Calculated properties

Compound  Space group  System  Functional  Remark  Result
δ′-Ti2N  I41/amd  -1% biaxial strain in the (001) plane  PET-OMAD-S (machine-learned potential)  -  energy relative to the unstrained cell 3.326 meV/atom; mean in-plane stress, positive in tension -4.457 GPa
Sn2Ni3Mn3  Amm2  -2.4% biaxial strain in the (001) plane  SevenNet-l3i5 (machine-learned potential)  -  energy relative to the unstrained cell 8.407 meV/atom; mean in-plane stress, positive in tension -4.027 GPa
scandium oxysulfide  P63/mmc  +1% uniaxial strain along [1-100]  PET-OMAD-S (machine-learned potential)  -  energy relative to the unstrained cell 0.661 meV/atom; uniaxial stress, positive in tension 1.602 GPa
PbZn2Cd2GeO8  Pmm2  +4.5% shear strain between [100] and [010]  r2SCAN meta-GGA  -  energy relative to the unstrained cell 3.102 meV/atom; shear stress 1.761 GPa
ordered W0.5Mo0.5N  P63/mmc  +3% uniaxial strain along [1-100], other dimensions held  DFT-LDA  doubtful  energy relative to the unstrained cell 17.41 meV/atom
Sc2YLaO6  P-6m2  +3% uniaxial strain along [1-100]  PET-OMAD-S (machine-learned potential)  -  energy relative to the unstrained cell 5.741 meV/atom; uniaxial stress, positive in tension 4.080 GPa
GaInO3  R-3  +3.6% biaxial strain in the (0001) plane, other dimensions held  GGA-PBE  doubtful  energy relative to the unstrained cell 36.43 meV/atom
Sc4InN5  I4/mmm  +1.5% biaxial strain in the (001) plane  GGA-PBE  -  energy relative to the unstrained cell 5.809 meV/atom; mean in-plane stress, positive in tension 5.226 GPa